Relaxed structures from a DFT study of these cases:
- MoF6 adsorbed on bare NiSi(010), in the setting Pnma, whose b is the shortest axis
- the reaction MoF6 → MoF5* + F* on bare NiSi(010), in the setting Pnma, whose b is the shortest axis

They can include metastable forms and reference structures, such as a clean host or a free molecule. Learned potentials proposed many of the starting structures, and made any amorphous part.

A slab (F6MoNi40Si40), relaxed in r2SCAN+rVV10 with the first 32 atoms held:
87
Lattice="10.1792 0 0 0 11.0949 0 0 0 25" pbc="T T F"
Si 4.181 0.468 6
Si 9.271 0.468 6
Si 1.636 2.305 6
Si 6.726 2.305 6
Ni 5.048 3.819 6
Ni 10.138 3.819 6
Ni 2.504 4.502 6
Ni 7.593 4.502 6
Si 4.181 6.016 6
Si 9.271 6.016 6
Si 1.636 7.853 6
Si 6.726 7.853 6
Ni 5.048 9.367 6
Ni 10.138 9.367 6
Ni 2.504 10.049 6
Ni 7.593 10.049 6
Ni 2.586 1.046 7.674
Ni 7.676 1.046 7.674
Ni 0.041 1.728 7.674
Ni 5.131 1.728 7.674
Si 3.453 3.242 7.674
Si 8.543 3.242 7.674
Si 0.908 5.079 7.674
Si 5.998 5.079 7.674
Ni 2.586 6.593 7.674
Ni 7.676 6.593 7.674
Ni 0.041 7.276 7.674
Ni 5.131 7.276 7.674
Si 3.453 8.79 7.674
Si 8.543 8.79 7.674
Si 0.908 10.626 7.674
Si 5.998 10.626 7.674
Si 4.169 5.824 9.179
Si 9.267 5.824 9.171
Si 1.628 8.05 9.173
Si 6.723 8.036 9.174
Si 4.176 0.575 9.417
Si 9.257 0.584 9.425
Si 1.62 2.203 9.401
Si 6.723 2.188 9.436
Ni 5.035 3.708 9.365
Ni 10.118 3.71 9.361
Ni 2.459 4.38 9.395
Ni 7.561 4.386 9.366
Ni 5.014 9.476 9.36
Ni 10.102 9.49 9.389
Ni 2.484 10.162 9.372
Ni 7.575 10.159 9.371
Ni 2.56 6.612 10.57
Ni 7.667 6.604 10.579
Ni 0.029 7.254 10.575
Ni 5.119 7.259 10.577
Si 0.835 5.157 10.926
Si 5.958 5.165 10.89
Si 3.41 8.697 10.892
Si 8.502 8.695 10.885
Ni 2.558 1.097 11.194
Ni 0.03 1.673 11.24
Si 3.52 3.314 11.187
Si 8.638 3.331 11.185
Si 0.937 10.576 11.204
Si 6.067 10.56 11.168
Ni 7.66 1.114 11.29
Ni 5.103 1.668 11.252
Ni 2.472 4.964 12.449
Ni 7.562 4.96 12.474
Si 4.255 6.442 12.543
Si 1.695 7.426 12.541
Ni 5.025 8.912 12.465
Ni 10.083 8.927 12.468
Si 1.621 2.766 12.6
Si 6.687 2.791 12.586
Ni 4.988 4.223 12.617
Si 9.343 6.461 12.556
Si 6.808 7.419 12.554
Ni 2.424 9.646 12.606
Ni 7.525 9.643 12.597
Si 4.125 11.07 12.563
Si 9.203 0.046 12.69
Ni 10.072 4.226 12.7
F 1.916 2.217 14.186
F 9.411 0.659 14.257
F 9.736 3.262 14.676
Mo 0.361 1.876 15.688
F 1.255 0.296 15.837
F 1.293 3.014 16.809
F 9.156 1.62 16.892

A slab (F6MoNi40Si40), relaxed in r2SCAN+rVV10 with the first 32 atoms held:
87
Lattice="10.1792 0 0 0 11.0949 0 0 0 25" pbc="T T F"
Si 4.181 0.468 6
Si 9.271 0.468 6
Si 1.636 2.305 6
Si 6.726 2.305 6
Ni 5.048 3.819 6
Ni 10.138 3.819 6
Ni 2.504 4.502 6
Ni 7.593 4.502 6
Si 4.181 6.016 6
Si 9.271 6.016 6
Si 1.636 7.853 6
Si 6.726 7.853 6
Ni 5.048 9.367 6
Ni 10.138 9.367 6
Ni 2.504 10.049 6
Ni 7.593 10.049 6
Ni 2.586 1.046 7.674
Ni 7.676 1.046 7.674
Ni 0.041 1.728 7.674
Ni 5.131 1.728 7.674
Si 3.453 3.242 7.674
Si 8.543 3.242 7.674
Si 0.908 5.079 7.674
Si 5.998 5.079 7.674
Ni 2.586 6.593 7.674
Ni 7.676 6.593 7.674
Ni 0.041 7.276 7.674
Ni 5.131 7.276 7.674
Si 3.453 8.79 7.674
Si 8.543 8.79 7.674
Si 0.908 10.626 7.674
Si 5.998 10.626 7.674
Si 4.177 5.826 9.177
Si 9.263 5.819 9.163
Si 6.712 8.042 9.173
Si 1.631 8.057 9.17
Si 4.172 0.578 9.413
Si 9.265 0.592 9.438
Si 1.618 2.205 9.401
Si 6.721 2.183 9.439
Ni 5.033 3.707 9.371
Ni 10.115 3.705 9.375
Ni 2.468 4.388 9.379
Ni 7.556 4.382 9.363
Ni 5.003 9.484 9.378
Ni 10.104 9.496 9.391
Ni 2.484 10.163 9.366
Ni 7.58 10.163 9.366
Ni 2.573 6.622 10.566
Ni 7.662 6.601 10.566
Ni 0.03 7.252 10.554
Ni 5.104 7.266 10.581
Si 0.866 5.173 10.885
Si 5.956 5.168 10.891
Si 3.377 8.718 10.936
Si 8.496 8.687 10.871
Ni 2.558 1.102 11.181
Ni 5.103 1.674 11.247
Si 3.495 3.311 11.187
Si 8.615 3.307 11.179
Si 6.098 10.549 11.167
Si 0.959 10.558 11.207
Ni 7.665 1.107 11.297
Ni 0.032 1.664 11.283
Ni 10.074 8.894 12.446
Ni 2.458 4.973 12.462
Ni 7.571 4.956 12.47
Si 4.256 6.435 12.545
Si 9.356 6.446 12.545
Si 1.683 7.403 12.538
Si 6.804 7.394 12.55
Ni 5.036 8.912 12.461
Si 4.136 11.049 12.497
Si 6.685 2.785 12.604
Ni 4.981 4.212 12.604
Ni 10.085 4.22 12.612
Ni 7.529 9.609 12.606
Si 9.211 0.006 12.683
Si 1.62 2.761 12.656
Ni 2.406 9.643 12.704
F 2.124 2.148 14.163
F 9.468 0.523 14.273
F 1.723 10.638 14.661
Mo 0.973 0.978 15.614
F 0.057 2.552 15.71
F 2.422 1.299 16.722
F 0.062 11.032 16.847

A slab (F6MoNi40Si40), relaxed in r2SCAN+rVV10 with the first 32 atoms held:
87
Lattice="10.1792 0 0 0 11.0949 0 0 0 25" pbc="T T F"
Si 4.181 0.468 6
Si 9.271 0.468 6
Si 1.636 2.305 6
Si 6.726 2.305 6
Ni 5.048 3.819 6
Ni 10.138 3.819 6
Ni 2.504 4.502 6
Ni 7.593 4.502 6
Si 4.181 6.016 6
Si 9.271 6.016 6
Si 1.636 7.853 6
Si 6.726 7.853 6
Ni 5.048 9.367 6
Ni 10.138 9.367 6
Ni 2.504 10.049 6
Ni 7.593 10.049 6
Ni 2.586 1.046 7.674
Ni 7.676 1.046 7.674
Ni 0.041 1.728 7.674
Ni 5.131 1.728 7.674
Si 3.453 3.242 7.674
Si 8.543 3.242 7.674
Si 0.908 5.079 7.674
Si 5.998 5.079 7.674
Ni 2.586 6.593 7.674
Ni 7.676 6.593 7.674
Ni 0.041 7.276 7.674
Ni 5.131 7.276 7.674
Si 3.453 8.79 7.674
Si 8.543 8.79 7.674
Si 0.908 10.626 7.674
Si 5.998 10.626 7.674
Si 4.177 5.826 9.177
Si 9.263 5.819 9.162
Si 6.711 8.042 9.173
Si 1.632 8.057 9.17
Si 4.172 0.579 9.414
Si 9.265 0.592 9.437
Si 1.618 2.204 9.402
Si 6.721 2.183 9.439
Ni 5.034 3.707 9.371
Ni 10.115 3.704 9.375
Ni 2.469 4.387 9.379
Ni 7.557 4.381 9.363
Ni 5.003 9.485 9.379
Ni 10.104 9.496 9.39
Ni 2.484 10.163 9.366
Ni 7.58 10.163 9.365
Ni 2.573 6.622 10.565
Ni 7.661 6.601 10.565
Ni 0.031 7.253 10.552
Ni 5.103 7.266 10.582
Si 0.867 5.174 10.884
Si 5.955 5.168 10.891
Si 3.376 8.719 10.937
Si 8.496 8.688 10.871
Ni 2.557 1.102 11.182
Ni 5.104 1.674 11.247
Si 3.494 3.31 11.189
Si 8.615 3.306 11.178
Si 6.099 10.55 11.167
Si 0.96 10.558 11.208
Ni 7.667 1.107 11.299
Ni 0.032 1.665 11.282
Ni 10.075 8.894 12.445
Ni 2.458 4.974 12.462
Ni 7.572 4.956 12.468
Si 4.257 6.435 12.546
Si 9.355 6.448 12.542
Si 1.683 7.402 12.539
Si 6.806 7.396 12.55
Ni 5.038 8.912 12.46
Si 4.137 11.049 12.495
Si 6.685 2.785 12.605
Ni 4.982 4.212 12.604
Ni 10.084 4.222 12.609
Ni 7.531 9.611 12.607
Si 9.214 0.006 12.687
Si 1.616 2.76 12.657
Ni 2.407 9.643 12.706
F 2.106 2.143 14.168
F 9.483 0.521 14.276
F 1.737 10.622 14.644
Mo 0.991 0.946 15.626
F 0.073 2.515 15.763
F 2.449 1.256 16.725
F 0.102 10.972 16.85

A slab (F6MoNi40Si40), relaxed in r2SCAN+rVV10 with the first 32 atoms held:
87
Lattice="10.1792 0 0 0 11.0949 0 0 0 25" pbc="T T F"
Si 4.181 0.468 6
Si 9.271 0.468 6
Si 1.636 2.305 6
Si 6.726 2.305 6
Ni 5.048 3.819 6
Ni 10.138 3.819 6
Ni 2.504 4.502 6
Ni 7.593 4.502 6
Si 4.181 6.016 6
Si 9.271 6.016 6
Si 1.636 7.853 6
Si 6.726 7.853 6
Ni 5.048 9.367 6
Ni 10.138 9.367 6
Ni 2.504 10.049 6
Ni 7.593 10.049 6
Ni 2.586 1.046 7.674
Ni 7.676 1.046 7.674
Ni 0.041 1.728 7.674
Ni 5.131 1.728 7.674
Si 3.453 3.242 7.674
Si 8.543 3.242 7.674
Si 0.908 5.079 7.674
Si 5.998 5.079 7.674
Ni 2.586 6.593 7.674
Ni 7.676 6.593 7.674
Ni 0.041 7.276 7.674
Ni 5.131 7.276 7.674
Si 3.453 8.79 7.674
Si 8.543 8.79 7.674
Si 0.908 10.626 7.674
Si 5.998 10.626 7.674
Si 9.261 0.437 9.317
Si 4.184 0.469 9.33
Si 6.699 2.324 9.314
Si 1.636 2.353 9.298
Ni 5.036 3.833 9.348
Ni 2.497 4.522 9.335
Si 9.259 6.024 9.347
Si 1.615 7.863 9.315
Ni 10.119 9.345 9.339
Ni 2.497 10.056 9.307
Ni 10.122 3.833 9.352
Ni 7.577 4.513 9.37
Si 4.199 6.027 9.352
Si 6.719 7.818 9.373
Ni 5.051 9.356 9.351
Ni 7.582 10.018 9.401
Ni 2.576 1.09 10.93
Ni 0.063 1.714 10.942
Ni 2.567 6.596 10.938
Ni 7.679 1.072 10.969
Ni 5.091 1.753 11.035
Si 8.544 3.2 10.975
Si 3.467 3.291 11.036
Si 0.909 5.075 11.039
Ni 0.053 7.216 11.05
Si 8.569 8.702 11.047
Si 3.448 8.774 10.976
Si 0.935 10.651 10.958
Si 5.957 10.69 10.993
Si 5.963 5.108 11.051
Ni 7.689 6.569 11.107
Ni 5.138 7.266 11.095
Ni 7.565 10.09 12.393
Si 9.334 0.366 12.539
Si 6.679 2.296 12.535
Ni 10.085 3.749 12.499
Ni 10.16 9.377 12.486
Ni 4.952 9.452 12.501
Ni 2.47 10.063 12.504
Si 4.105 0.474 12.643
Si 1.669 2.335 12.631
Ni 7.542 4.429 12.634
Ni 2.447 4.491 12.576
Si 1.717 7.935 12.599
Ni 5.029 3.893 12.661
Si 9.279 5.87 12.716
Si 4.074 6.028 12.674
Si 6.696 8.019 12.676
F 6.866 1.782 14.137
F 9.525 6.529 14.158
F 6.851 7.456 14.164
Mo 7.042 3.893 14.812
F 5.211 3.539 15.05
F 8.624 3.186 15.431
F 7.041 5.443 15.768

A slab (F6MoNi40Si40), relaxed in r2SCAN+rVV10 with the first 32 atoms held:
87
Lattice="10.1792 0 0 0 11.0949 0 0 0 25" pbc="T T F"
Si 4.181 0.468 6
Si 9.271 0.468 6
Si 1.636 2.305 6
Si 6.726 2.305 6
Ni 5.048 3.819 6
Ni 10.138 3.819 6
Ni 2.504 4.502 6
Ni 7.593 4.502 6
Si 4.181 6.016 6
Si 9.271 6.016 6
Si 1.636 7.853 6
Si 6.726 7.853 6
Ni 5.048 9.367 6
Ni 10.138 9.367 6
Ni 2.504 10.049 6
Ni 7.593 10.049 6
Ni 2.586 1.046 7.674
Ni 7.676 1.046 7.674
Ni 0.041 1.728 7.674
Ni 5.131 1.728 7.674
Si 3.453 3.242 7.674
Si 8.543 3.242 7.674
Si 0.908 5.079 7.674
Si 5.998 5.079 7.674
Ni 2.586 6.593 7.674
Ni 7.676 6.593 7.674
Ni 0.041 7.276 7.674
Ni 5.131 7.276 7.674
Si 3.453 8.79 7.674
Si 8.543 8.79 7.674
Si 0.908 10.626 7.674
Si 5.998 10.626 7.674
Si 4.18 5.826 9.175
Si 9.254 5.825 9.183
Si 1.632 8.04 9.174
Si 6.724 8.041 9.172
Si 4.171 0.578 9.422
Si 9.266 0.578 9.419
Si 1.63 2.196 9.425
Si 6.707 2.201 9.404
Ni 5.027 3.71 9.36
Ni 10.121 3.709 9.373
Ni 2.475 4.385 9.38
Ni 7.544 4.378 9.402
Ni 5.014 9.477 9.362
Ni 10.105 9.479 9.365
Ni 2.483 10.16 9.371
Ni 7.579 10.158 9.361
Ni 2.578 6.612 10.577
Ni 7.645 6.608 10.58
Ni 0.027 7.263 10.581
Ni 5.119 7.262 10.573
Si 0.868 5.174 10.889
Si 5.913 5.151 10.946
Si 3.413 8.704 10.892
Si 8.495 8.696 10.895
Ni 7.645 1.099 11.197
Si 8.584 3.304 11.199
Si 3.596 3.359 11.217
Si 6.075 10.537 11.171
Si 0.973 10.554 11.18
Ni 2.562 1.12 11.262
Ni 0.009 1.67 11.256
Ni 5.116 1.651 11.253
Si 1.601 2.812 12.55
Ni 2.469 4.978 12.473
Ni 7.56 4.952 12.464
Si 9.338 6.441 12.546
Si 4.234 6.503 12.543
Ni 5.016 8.907 12.483
Ni 10.101 8.91 12.48
Si 6.672 2.748 12.632
Ni 10.07 4.222 12.607
Si 1.703 7.421 12.551
Si 6.802 7.403 12.568
Ni 2.435 9.641 12.619
Ni 7.521 9.625 12.627
Si 4.133 11.071 12.56
Si 9.209 11.07 12.574
Ni 4.987 4.287 12.776
F 6.927 2.14 14.199
F 4.604 3.776 14.695
F 4.707 1.203 15.064
Mo 5.6 2.582 15.915
F 6.831 3.917 16.042
F 6.552 1.399 16.995
F 4.432 2.965 17.276

A slab (F6MoNi40Si40, net moment 1.9 μB), relaxed in r2SCAN+rVV10 with the first 32 atoms held:
87
Lattice="10.1792 0 0 0 11.0949 0 0 0 25" pbc="T T F"
Si 4.181 0.468 6
Si 9.271 0.468 6
Si 1.636 2.305 6
Si 6.726 2.305 6
Ni 5.048 3.819 6
Ni 10.138 3.819 6
Ni 2.504 4.502 6
Ni 7.593 4.502 6
Si 4.181 6.016 6
Si 9.271 6.016 6
Si 1.636 7.853 6
Si 6.726 7.853 6
Ni 5.048 9.367 6
Ni 10.138 9.367 6
Ni 2.504 10.049 6
Ni 7.593 10.049 6
Ni 2.586 1.046 7.674
Ni 7.676 1.046 7.674
Ni 0.041 1.728 7.674
Ni 5.131 1.728 7.674
Si 3.453 3.242 7.674
Si 8.543 3.242 7.674
Si 0.908 5.079 7.674
Si 5.998 5.079 7.674
Ni 2.586 6.593 7.674
Ni 7.676 6.593 7.674
Ni 0.041 7.276 7.674
Ni 5.131 7.276 7.674
Si 3.453 8.79 7.674
Si 8.543 8.79 7.674
Si 0.908 10.626 7.674
Si 5.998 10.626 7.674
Si 4.177 5.826 9.176
Si 9.263 5.818 9.162
Si 6.708 8.044 9.173
Si 1.633 8.057 9.17
Si 4.174 0.577 9.409
Si 9.268 0.589 9.436
Si 1.618 2.21 9.395
Si 6.723 2.183 9.439
Ni 5.035 3.707 9.371
Ni 10.115 3.705 9.371
Ni 2.468 4.391 9.377
Ni 7.558 4.379 9.369
Ni 5 9.488 9.39
Ni 10.106 9.494 9.389
Ni 2.485 10.161 9.364
Ni 7.581 10.163 9.363
Ni 2.571 6.622 10.566
Ni 7.661 6.602 10.561
Ni 0.032 7.248 10.55
Ni 5.097 7.269 10.581
Si 0.865 5.168 10.889
Si 5.953 5.173 10.89
Si 8.499 8.686 10.869
Si 3.36 8.723 10.958
Ni 2.562 1.105 11.161
Ni 5.105 1.674 11.243
Si 3.495 3.312 11.184
Si 8.631 3.305 11.184
Si 0.971 10.55 11.208
Si 6.112 10.551 11.171
Ni 7.675 1.107 11.296
Ni 0.042 1.661 11.275
Ni 10.074 8.885 12.443
Ni 2.462 4.969 12.462
Ni 7.575 4.954 12.46
Si 4.259 6.434 12.545
Si 9.355 6.447 12.543
Si 1.681 7.395 12.538
Si 6.811 7.395 12.549
Ni 5.046 8.915 12.452
Si 4.129 11.039 12.469
Si 6.689 2.786 12.591
Ni 4.983 4.211 12.602
Ni 10.092 4.221 12.626
Ni 7.539 9.608 12.609
Si 9.226 0.004 12.688
Si 1.626 2.753 12.662
Ni 2.393 9.643 12.749
F 2.135 2.097 14.124
F 9.503 0.511 14.257
F 1.753 10.554 14.557
Mo 1.035 0.897 15.655
F 0.107 2.51 15.651
F 2.503 1.164 16.758
F 0.159 10.932 16.903

A slab (F6MoNi40Si40), relaxed in r2SCAN+rVV10 with the first 32 atoms held:
87
Lattice="10.1792 0 0 0 11.0949 0 0 0 25" pbc="T T F"
Si 4.181 0.468 6
Si 9.271 0.468 6
Si 1.636 2.305 6
Si 6.726 2.305 6
Ni 5.048 3.819 6
Ni 10.138 3.819 6
Ni 2.503 4.502 6
Ni 7.593 4.502 6
Si 4.181 6.016 6
Si 9.271 6.016 6
Si 1.636 7.853 6
Si 6.726 7.853 6
Ni 5.048 9.367 6
Ni 10.138 9.367 6
Ni 2.503 10.049 6
Ni 7.593 10.049 6
Ni 2.586 1.045 7.674
Ni 7.676 1.045 7.674
Ni 0.041 1.728 7.674
Ni 5.131 1.728 7.674
Si 3.453 3.242 7.674
Si 8.543 3.242 7.674
Si 0.908 5.079 7.674
Si 5.998 5.079 7.674
Ni 2.586 6.593 7.674
Ni 7.676 6.593 7.674
Ni 0.041 7.276 7.674
Ni 5.131 7.276 7.674
Si 3.453 8.79 7.674
Si 8.543 8.79 7.674
Si 0.908 10.626 7.674
Si 5.998 10.626 7.674
Si 4.156 5.777 9.132
Si 9.257 5.789 9.143
Si 1.602 8.087 9.149
Si 6.711 8.086 9.137
Si 4.191 0.599 9.437
Si 9.235 0.61 9.433
Si 6.747 2.176 9.448
Ni 5.029 3.666 9.351
Ni 10.132 3.692 9.368
Ni 2.474 4.337 9.424
Ni 7.539 4.373 9.359
Ni 5.017 9.525 9.406
Ni 10.077 9.526 9.42
Ni 2.484 10.196 9.377
Ni 7.572 10.172 9.369
Si 1.645 2.162 9.456
Ni 2.554 6.615 10.496
Ni 7.632 6.601 10.467
Ni 5.1 7.245 10.465
Ni 10.161 7.266 10.502
Si 5.903 5.153 10.838
Si 3.396 8.694 10.83
Si 0.838 5.192 10.861
Si 8.41 8.695 10.928
Ni 5.197 1.598 11.239
Ni 0.037 1.685 11.234
Si 8.522 3.287 11.172
Si 0.959 10.607 11.23
Ni 2.627 1.115 11.336
Ni 7.715 1.147 11.262
Si 3.719 3.363 11.302
Si 6.225 10.492 11.317
Ni 2.466 4.999 12.408
Ni 7.528 4.965 12.373
Ni 4.974 8.847 12.388
Ni 10.108 8.902 12.39
Si 1.601 2.862 12.474
Si 9.275 6.486 12.489
Si 4.089 6.659 12.5
Si 6.64 7.162 12.484
Si 1.645 7.419 12.477
Ni 10.028 4.237 12.553
Ni 2.463 9.634 12.58
Si 9.135 10.998 12.658
Si 4.222 11.064 12.668
Ni 4.998 4.617 12.754
Ni 7.491 9.271 12.866
Si 6.597 2.951 13.136
Mo 7.069 0.547 14.003
F 4.838 0.513 14.144
F 7.837 2.574 14.22
F 9.26 0.457 14.256
F 5.486 3.296 14.36
F 6.662 9.771 14.576
F 7.097 0.834 15.842

A slab (F6MoNi40Si40, net moment 2.8 μB), relaxed in r2SCAN+rVV10 with the first 32 atoms held:
87
Lattice="10.1792 0 0 0 11.0949 0 0 0 25" pbc="T T F"
Si 4.181 0.468 6
Si 9.271 0.468 6
Si 1.636 2.305 6
Si 6.726 2.305 6
Ni 5.048 3.819 6
Ni 10.138 3.819 6
Ni 2.503 4.502 6
Ni 7.593 4.502 6
Si 4.181 6.016 6
Si 9.271 6.016 6
Si 1.636 7.853 6
Si 6.726 7.853 6
Ni 5.048 9.367 6
Ni 10.138 9.367 6
Ni 2.503 10.049 6
Ni 7.593 10.049 6
Ni 2.586 1.045 7.674
Ni 7.676 1.045 7.674
Ni 0.041 1.728 7.674
Ni 5.131 1.728 7.674
Si 3.453 3.242 7.674
Si 8.543 3.242 7.674
Si 0.908 5.079 7.674
Si 5.998 5.079 7.674
Ni 2.586 6.593 7.674
Ni 7.676 6.593 7.674
Ni 0.041 7.276 7.674
Ni 5.131 7.276 7.674
Si 3.453 8.79 7.674
Si 8.543 8.79 7.674
Si 0.908 10.626 7.674
Si 5.998 10.626 7.674
Si 4.162 5.78 9.136
Si 9.261 5.783 9.146
Si 6.714 8.086 9.134
Si 1.61 8.079 9.152
Si 4.171 0.586 9.413
Si 9.242 0.613 9.442
Ni 5.041 3.674 9.35
Ni 10.122 3.676 9.383
Ni 2.468 4.352 9.399
Ni 7.545 4.354 9.379
Ni 5.01 9.505 9.379
Ni 10.085 9.526 9.414
Ni 2.48 10.188 9.38
Ni 7.57 10.187 9.36
Si 6.746 2.148 9.483
Si 1.644 2.162 9.469
Ni 2.563 6.614 10.512
Ni 7.644 6.614 10.463
Ni -0.001 7.261 10.505
Ni 5.104 7.251 10.467
Si 3.402 8.696 10.848
Si 0.848 5.186 10.863
Si 5.923 5.168 10.852
Si 8.449 8.707 10.897
Ni 5.151 1.622 11.183
Si 3.642 3.348 11.237
Si 8.54 3.31 11.192
Si 6.133 10.508 11.233
Si 0.982 10.596 11.216
Ni 10.166 1.67 11.279
Ni 2.61 1.124 11.36
Ni 7.609 1.17 11.488
Ni 2.465 4.997 12.425
Ni 7.542 5.028 12.405
Ni 5.001 8.846 12.397
Ni 10.119 8.904 12.4
Si 1.595 2.853 12.517
Si 9.334 6.485 12.502
Si 4.168 6.59 12.492
Si 6.738 7.297 12.453
Si 1.69 7.434 12.492
Ni 10.043 4.246 12.575
Ni 2.478 9.651 12.595
Ni 4.98 4.496 12.698
Si 9.236 11.042 12.685
Si 4.24 11.072 12.683
Ni 7.528 9.466 12.753
Si 6.694 2.932 12.966
F 5.411 2.961 14.098
F 4.99 0.399 14.172
F 9.334 0.45 14.335
F 7.712 2.571 14.3
Mo 7.174 0.489 14.371
F 7.025 9.658 14.706
F 7.07 0.809 16.222

A slab (F6MoNi40Si40), relaxed in r2SCAN+rVV10 with the first 32 atoms held:
87
Lattice="10.1792 0 0 0 11.0949 0 0 0 25" pbc="T T F"
Si 4.181 0.468 6
Si 9.271 0.468 6
Si 1.636 2.305 6
Si 6.726 2.305 6
Ni 5.048 3.819 6
Ni 10.138 3.819 6
Ni 2.503 4.502 6
Ni 7.593 4.502 6
Si 4.181 6.016 6
Si 9.271 6.016 6
Si 1.636 7.853 6
Si 6.726 7.853 6
Ni 5.048 9.367 6
Ni 10.138 9.367 6
Ni 2.503 10.049 6
Ni 7.593 10.049 6
Ni 2.586 1.045 7.674
Ni 7.676 1.045 7.674
Ni 0.041 1.728 7.674
Ni 5.131 1.728 7.674
Si 3.453 3.242 7.674
Si 8.543 3.242 7.674
Si 0.908 5.079 7.674
Si 5.998 5.079 7.674
Ni 2.586 6.593 7.674
Ni 7.676 6.593 7.674
Ni 0.041 7.276 7.674
Ni 5.131 7.276 7.674
Si 3.453 8.79 7.674
Si 8.543 8.79 7.674
Si 0.908 10.626 7.674
Si 5.998 10.626 7.674
Si 4.179 5.813 9.168
Si 9.254 5.81 9.156
Si 1.633 8.059 9.158
Si 6.71 8.055 9.171
Si 4.178 0.587 9.42
Si 9.254 0.587 9.427
Si 1.624 2.202 9.404
Ni 5.036 3.695 9.372
Ni 10.115 3.702 9.372
Ni 2.469 4.38 9.382
Ni 7.552 4.373 9.367
Ni 5.009 9.503 9.402
Ni 10.095 9.487 9.358
Ni 2.49 10.17 9.371
Ni 7.569 10.172 9.391
Si 6.725 2.167 9.46
Ni 2.575 6.618 10.544
Ni 0.025 7.254 10.522
Ni 7.655 6.606 10.559
Ni 5.11 7.256 10.563
Si 0.863 5.184 10.868
Si 5.95 5.165 10.889
Si 3.394 8.708 10.909
Si 8.502 8.696 10.874
Si 0.954 10.56 11.148
Ni 2.563 1.11 11.21
Ni 0.035 1.671 11.233
Si 3.5 3.306 11.196
Si 8.609 3.302 11.179
Si 6.043 10.585 11.228
Ni 5.097 1.672 11.254
Ni 7.674 1.103 11.351
Ni 2.455 4.978 12.445
Ni 5.013 8.92 12.447
Ni 10.104 8.864 12.428
Ni 7.567 4.961 12.458
Si 4.258 6.448 12.54
Si 9.335 6.478 12.52
Si 1.714 7.416 12.524
Si 6.813 7.459 12.526
Si 1.579 2.787 12.626
Si 6.679 2.799 12.612
Ni 4.976 4.226 12.612
Ni 10.066 4.258 12.593
Ni 2.384 9.671 12.637
Ni 7.57 9.678 12.597
Si 4.077 0.009 12.668
Si 9.338 11.089 12.713
F 10.09 0.394 14.148
F 1.931 2.209 14.214
F 4.173 0.537 14.251
Mo 2.1 0.409 15.274
F 2.147 9.688 15.465
F 0.715 0.919 16.401
F 3.288 1.266 16.382

A slab (F6MoNi40Si40), relaxed in r2SCAN+rVV10 with the first 32 atoms held:
87
Lattice="10.1792 0 0 0 11.0949 0 0 0 25" pbc="T T F"
Si 4.181 0.468 6
Si 9.271 0.468 6
Si 1.636 2.305 6
Si 6.726 2.305 6
Ni 5.048 3.819 6
Ni 10.138 3.819 6
Ni 2.504 4.502 6
Ni 7.593 4.502 6
Si 4.181 6.016 6
Si 9.271 6.016 6
Si 1.636 7.853 6
Si 6.726 7.853 6
Ni 5.048 9.367 6
Ni 10.138 9.367 6
Ni 2.504 10.049 6
Ni 7.593 10.049 6
Ni 2.586 1.046 7.674
Ni 7.676 1.046 7.674
Ni 0.041 1.728 7.674
Ni 5.131 1.728 7.674
Si 3.453 3.242 7.674
Si 8.543 3.242 7.674
Si 0.908 5.079 7.674
Si 5.998 5.079 7.674
Ni 2.586 6.593 7.674
Ni 7.676 6.593 7.674
Ni 0.041 7.276 7.674
Ni 5.131 7.276 7.674
Si 3.453 8.79 7.674
Si 8.543 8.79 7.674
Si 0.908 10.626 7.674
Si 5.998 10.626 7.674
Si 9.26 0.435 9.316
Si 4.184 0.467 9.328
Si 6.7 2.325 9.314
Si 1.635 2.355 9.297
Ni 5.037 3.834 9.349
Ni 2.497 4.523 9.335
Si 9.259 6.024 9.347
Si 1.615 7.861 9.318
Ni 10.119 9.343 9.338
Ni 2.497 10.054 9.308
Ni 10.122 3.834 9.352
Ni 7.578 4.514 9.368
Si 4.197 6.03 9.355
Si 6.718 7.817 9.374
Ni 5.05 9.355 9.351
Ni 7.582 10.017 9.401
Ni 2.575 1.088 10.925
Ni 0.063 1.713 10.938
Ni 2.567 6.597 10.948
Ni 7.679 1.072 10.969
Ni 5.092 1.752 11.029
Si 8.544 3.2 10.973
Si 3.462 3.286 11.032
Si 0.909 5.074 11.042
Si 5.968 5.11 11.049
Ni 0.051 7.217 11.05
Si 8.567 8.703 11.048
Si 3.449 8.776 10.979
Si 0.933 10.651 10.957
Si 5.957 10.69 10.992
Ni 7.69 6.57 11.109
Ni 5.137 7.268 11.099
Ni 7.565 10.091 12.394
Si 9.334 0.37 12.54
Si 6.677 2.293 12.537
Ni 10.085 3.745 12.5
Ni 10.156 9.381 12.488
Ni 4.952 9.458 12.504
Ni 2.469 10.07 12.505
Si 4.104 0.482 12.644
Si 1.669 2.328 12.632
Ni 5.028 3.881 12.643
Ni 7.543 4.425 12.633
Ni 2.447 4.484 12.576
Si 1.711 7.944 12.597
Si 9.279 5.867 12.715
Si 4.082 6.011 12.669
Si 6.694 8.021 12.679
F 6.867 1.78 14.139
F 9.53 6.53 14.156
F 6.846 7.453 14.166
Mo 7.073 3.89 14.815
F 5.251 3.555 15.095
F 8.656 3.163 15.411
F 7.118 5.442 15.766
